DFT results

| crystal | symmetry | theory | result | measured |
|---|---|---|---|---|
| iodine monochloride | P21/c, #14 | r²SCAN+rVV10 | theoretical density 4.04 g/cc; formation energy ΔEcp relative to the most competing phases -5 meV/atom; cohesion energy 1.63 eV per atom | density 3.85 g/cm³ (298 K) |
| Li5Pd2Ga | P-4m2 | PBEsol | theoretical density 4.71 g/cc; density of states at the Fermi level 0.32 per eV per atom | - |
| SrSn2BrF5 | P4mm | r²SCAN+rVV10 | theoretical density 5.44 g/cc; formation energy ΔEcp relative to the most competing phases 5 meV/atom; cohesion energy 4.44 eV per atom | - |
| CaSnS2 | I41/amd | vdW-DF3-opt2 | theoretical density 3.91 g/cc | - |
| Rb2O2 | P-62m | r²SCAN+rVV10 | theoretical density 4.13 g/cc; formation energy ΔEcp relative to the most competing phases 28 meV/atom; cohesion energy 3.00 eV per atom | Rb2O2 (orthorhombic, Immm): density 3.8 g/cm³ (298 K) |
| SrSeBr | P21/c | r2SCAN | theoretical density 4.63 g/cc; formation energy ΔEcp relative to the most competing phases 18 meV/atom; cohesion energy 3.87 eV per atom | - |
| Pd7Ag4Ge6 | Im-3m, #229 | r2SCAN | theoretical density 9.70 g/cc; formation energy ΔEcp relative to the most competing phases 104 meV/atom; cohesion energy 3.97 eV per atom; density of states at the Fermi level 0.38 per eV per atom | - |
| Cs4CaF6 | R-3, #148 | r2SCAN | theoretical density 4.06 g/cc; cohesion energy 4.14 eV per atom | - |
| AuSbI3Br | P21, #4 | r2SCAN | theoretical density 5.28 g/cc; cohesion energy 2.16 eV per atom | - |
| Cs10Zr5AsF27 | Cm, #8 | r2SCAN | theoretical density 4.34 g/cc; formation energy ΔEcp relative to the most competing phases 30 meV/atom; cohesion energy 4.94 eV per atom | - |
| Sr2Rh2Ir3B4 | F222, #22 | r2SCAN | theoretical density 10.46 g/cc; cohesion energy 6.13 eV per atom; density of states at the Fermi level 0.423 per eV per atom | - |
| AlIBr2 | Cm, #8 | rev-vdW-DF2 | theoretical density 4.29 g/cc; formation energy ΔEcp relative to the most competing phases 23 meV/atom | - |
| barium metaniobate | Pbam, #55 | r2SCAN | theoretical density 5.57 g/cc; cohesion energy 6.67 eV per atom | BaNb2O6 (orthorhombic): density 5.44 g/cm³ (298 K) |
| BaCd2Pb2 | I4/mmm, #139 | r²SCAN+rVV10 | theoretical density 8.39 g/cc; cohesion energy 2.64 eV per atom; density of states at the Fermi level 0.419 per eV per atom | - |
| NaZnZr2F11 | C2/m, #12 | r2SCAN | theoretical density 3.74 g/cc; formation energy ΔEcp relative to the most competing phases 4 meV/atom; cohesion energy 5.21 eV per atom | - |
| SrAu5 | P6/mmm, #191 | r2SCAN | theoretical density 13.92 g/cc; formation energy ΔEcp relative to the most competing phases -36 meV/atom; cohesion energy 3.64 eV per atom; density of states at the Fermi level 0.34 per eV per atom | - |